RPBE//rev-vdW-DF2 predicts that the splitting of Ta(CH3)3* into Ta(CH3)2* and CH3* on the TaSi2(10-12) surface with silicon as the outermost layer (remark: the surface itself rearranges) has an E_TS − E_IS, with the adsorbed reactant as initial state of 0.37 eV.
r²SCAN+rVV10 gives a rearranged model of NH2- and NH-bearing amorphous Si3N4 with HCl adsorbed at an areal density of 1.7 nm⁻² (1.16 nm² surface cell) (remark: a rebuilt layer, which a real surface needn't reach; one patch of a glass that a learned potential made) a surface-modification-induced change in vacuum level relative to the electrostatic potential at the slab center of 0.52 eV.
ωB97X-D3(BJ) gives gaseous SiF2I (name: difluoroiodosilyl radical) an energy of zero-point vibrations of 0.180 eV.
DD-r²SCAN predicts that a substitutional Si impurity at the Zr site (Si(Zr)) in monoclinic ZrO2 (P21/c) (net spin moment: 1 μB for charge -1, 0 μB for charge -2) (remark: a lower electronic state was found; the host also self-traps holes; such values missed their lab check) has a vertical optical emission energy, defect to valence band, charge -2 before capture of 4.24 eV.
HSE06 (partly with r²SCAN force constants) + T-matrix and Boltzmann transport predicts that a substitutional Sc impurity at the Ga site (Sc(Ga)) in β-Ga2O3 (RTA solution at 300 K for 1 × 10²⁰ charge-neutral defects per cm³ on octahedral gallium sites) (remark: the same calculation in r2SCAN missed its lab check) has a phonon frequency f_50 at 50% of the accumulated κ_ph of 2.2 THz and a phonon mean free path at 50% cumulative thermal conductivity of 75 nm.
ωB97M(2)//PBE0-D3(BJ) predicts that the gas-phase reaction In(NEtMe)3 + NH3 → In(NH2)(NEtMe)2 + HNEtMe (remark: not checked against measurements) has an enthalpy of reaction at 298 K of -1.5 kJ mol⁻¹.
r²SCAN + Boltzmann transport with a constant relaxation time predicts that La3Ni4Si4 (Immm) (r²SCAN geometry, a < b < c setting) (remark: this method missed its lab check on Hall coefficients for a constant mean free path; a component's sign depends on the scattering that is assumed) has an ordinary Hall coefficient for B ∥ a and ω_cτ ≪ 1 at 295 K (R_H < 0 for electrons) of 1.69 ×10⁻¹⁰ m³/C, a low-field Hall coefficient R_0 for H ∥ b at T = 295 K of 4.26 ×10⁻¹⁰ m³/C, a 295 K low-field ordinary Hall coefficient (B along c, electrons negative, holes positive) of -1.37 ×10⁻¹⁰ m³/C and an orientation-averaged normal Hall coefficient at 295 K (low field, negative for n-type conduction) of 1.53 ×10⁻¹⁰ m³/C.
harmonic transition-state theory on RPBE//rev-vdW-DF2 predicts that the reaction RhCp(CO)* → Rh(CO)* + (Cp)* on Si-terminated MnP-type RhSi(011) (axes b < a < c) (remark: a much lower path may exist; DFT didn't follow the whole path) has a log10(k_f/s⁻¹) at 200 °C of -5.0, a log10(k_f/s⁻¹) at 300 °C of -2.2, a log10(k_f/s⁻¹) at 400 °C of -0.2 and a log10 of the reverse rate constant in s⁻¹ at 300 °C, per site at unit coverages of 0.9.
r²SCAN+rVV10 predicts that the reaction Ti* + 4 F* + 3 Al(CH3)3(g) → Ti vacancy + TiF(CH3)3(g) + 3 AlF(CH3)2(g) at a top Ti atom (originally bonded to 4 O and 2 F) on fluorinated anatase TiO2(101) at 10.3 F/nm² (1.16 nm² surface cell) (remark: this method missed its lab check on which materials etch) has an overall ΔE per removed atom of 3.94 eV.
PBE0-D3(BJ)/SMD//B3LYP-D4 gives the aqueous cleavage of the Si-N bond of Si(OH)3-N(SiH3)2 (a cluster model of silicon nitride) by water (helped by H2PO4⁻) (3 further explicit waters, etchant at 1 mol/L, associative path) (remark: this method missed its lab check) a Gibbs free energy of the reactant complex relative to the separated reactants at 25 °C of -0.7 kJ mol⁻¹, a first transition-state free energy referenced to the reactants at infinite separation (silicon–oxygen bond formation, 25 °C) of 81.7 kJ mol⁻¹, a ΔG(INT) vs. separated reactants (adduct, 25 °C) of 67.3 kJ mol⁻¹ and a Gibbs energy ΔG of the post-reactive complex relative to the reactants at infinite separation (25 °C) of -27.5 kJ mol⁻¹.
RPBE//PBE0-D3(BJ) predicts that the gas-phase reaction CH3N(CH3)CHCH2 → CH3NCHCH2 + CH3 has an enthalpy of reaction at 298 K of 239.1 kJ mol⁻¹.
r²SCAN+rVV10 predicts that monoclinic P21/c Hf0.5Zr0.5O2 co-doped with Y (12.5%) and Nb (12.5%) on the cation sublattice (stress-free, Hf12Zr12Y4Nb4O64 SQS supercell, one configuration) (remark: not checked against measurements) has an average high-frequency dielectric constant ε_∞ of 4.86.
r²SCAN+rVV10//rev-vdW-DF2 gives Rh(CO)4 on the (111) surface of rhodium precovered with 4.0 oxygen atoms per nm² (surface cell area 1.01 nm²) (remark: the same calculation in rev-vdW-DF2 missed its lab check on clean surfaces; a ligand is bound by another atom than usual; the layer rearranges into a higher form than its reference, and a lower one may exist; the search may have missed a lower arrangement of the layer; the slab's lower magnetic state isn't used) a formation energy taking Rh(s), CH4(g), H2O(g) and H2(g) as the reference states of 5.75 eV and an adsorption energy relative to that on the clean surface (positive = destabilized) of 0.61 eV.
PBEsol on r²SCAN geometries gives a substitutional Ru impurity at the C site (Ru(C)) in WC (P-6m2) (remark: not checked against measurements) a Ru impurity formation energy, referenced to bulk Ru and diamond of 7.92 eV.
DD-r²SCAN predicts that a substitutional Cr impurity at the Mg site (Cr(Mg)) in B1 MgO (lowest formation energy configuration for each q) (remark: not checked against measurements) has a relaxation volume of the defect with charge +2, electron chemical potential at the VBM of 0.7 Å³ and a relaxation volume (charge state +2, electron reservoir at the CBM) of 21.4 Å³.
GGA-PBEsol predicts that Ruddlesden-Popper Ba2SnO4 (stress-free, space group I4/mmm) (remark: not checked against measurements) has a lowest zone-center optical phonon frequency of the 28-atom cell without LO-TO splitting of 49 cm^-1 and a max. optical phonon freq. at Γ (28-atom cell, no NAC) of 697 cm^-1.